Simulation summary

- diamond-cubic Ge [Fd-3m], Sb on Ge's site next to a vacancy of Ge, at the measured lattice, charge -2, spin 1/2, about Cs symmetry, nucleus: Ge with 4 Ge at 2.45 to 2.49 Å, 4.3 Å from the atom with the most spin, mean of 2 alike: r2SCAN on HSE06 geometries (remark: probably depends on the cell's size; the isotropic part lacks core polarization) isotropic ⁷³Ge hyperfine coupling a -8.26 MHz, axial ⁷³Ge hyperfine coupling b (A∥ = a + 2b) -2.06 MHz